Computed values

When CuIrS2 (P21/m, #11) is calculated with HSE06 hybrid DFT, the calculated band-gap energy is 1.9 eV.

We ran r2SCAN meta-GGA on LaYAgZn (F-43m, #216) and found that its calculated band-gap energy is 0.0 eV.